Crystal, Symmetry, System, Theory, Remark, Result
cubic Ru7Fe, "Fm-3m, #225", -, PET-OMat-S (machine-learned potential), -, isotropic shear modulus μ (Hill approximation) 158.8 GPa; Young's modulus (Voigt–Reuss–Hill average) 394.9 GPa; c11 388.8 GPa; c12 190.3 GPa; c44 217.6 GPa; Poisson's ratio (Hill) 0.243
NaAgTlPO4, I-4, -, MACE-MPA-0 (machine-learned potential), -, isotropic shear modulus μ (Hill approximation) 11.72 GPa; Young's modulus (Voigt–Reuss–Hill average) 32.78 GPa; c11 81.43 GPa; c12 46.49 GPa; c13 47.29 GPa; c33 53.86 GPa
orthorhombic Au3AgNi2Cr2, "Fmmm, #69", cell parameters taken from Cr2Pd2AgAu3, hybrid DFT (HSE06), doubtful, "isotropic shear modulus μ (Hill approximation) 33.35 GPa; Young's modulus (Voigt–Reuss–Hill average) 89.79 GPa; Poisson's ratio (Hill) 0.346; longitudinal sound speed in the polycrystalline material 3.492 km s⁻¹; speed of sound (shear waves, polycrystal) 1.693 km s⁻¹; Debye temperature from elastic wave velocities 222.9 K"
Ni6Al5Si, Cmmm, -, SevenNet-l3i5 (machine-learned potential), -, "isotropic shear modulus μ (Hill approximation) 36.91 GPa; Young's modulus (Voigt–Reuss–Hill average) 103.2 GPa; Poisson's ratio (Hill) 0.398; longitudinal sound speed in the polycrystalline material 6.034 km s⁻¹; speed of sound (shear waves, polycrystal) 2.480 km s⁻¹; Debye temperature from elastic wave velocities 366.2 K"
orthorhombic ZnCu2GeS4, "Aem2, #39", -, PET-OMat-S (machine-learned potential), -, isotropic shear modulus μ (Hill approximation) 34.07 GPa; Young's modulus (Voigt–Reuss–Hill average) 88.55 GPa; frequency of the highest optical mode at Γ in the computed cell 365.9 cm-1; energy difference ΔE with respect to the I-4 ordered configuration 7.057 meV/atom; Poisson's ratio (Hill) 0.299; longitudinal sound speed in the polycrystalline material 5.272 km s⁻¹
rhombohedral Al3GaTi2, "R-3m, #166", -, DFT (PBEsol), -, isotropic shear modulus μ (Hill approximation) 96.34 GPa; Young's modulus (Voigt–Reuss–Hill average) 227.5 GPa; c11 246.8 GPa; c12 52.22 GPa; c13 55.36 GPa; c33 248.2 GPa
Ir7Sn, Fm-3m, -, DFT (PBEsol), -, isotropic shear modulus μ (Hill approximation) 181.8 GPa; Young's modulus (Voigt–Reuss–Hill average) 462.7 GPa; c11 533.9 GPa; c12 242.1 GPa; c44 210.5 GPa; Poisson's ratio (Hill) 0.273
monoclinic BiSnPdSb, "Pm, #6", -, MACE-MPA-0 (machine-learned potential), doubtful: it relaxed to a cell whose proportions differ from the given one's by over 8%, "isotropic shear modulus μ (Hill approximation) 6.29 GPa; Young's modulus (Voigt–Reuss–Hill average) 18.07 GPa; Poisson's ratio (Hill) 0.438; longitudinal sound speed in the polycrystalline material 2.823 km s⁻¹; speed of sound (shear waves, polycrystal) 0.941 km s⁻¹; Debye temperature from elastic wave velocities 99.88 K"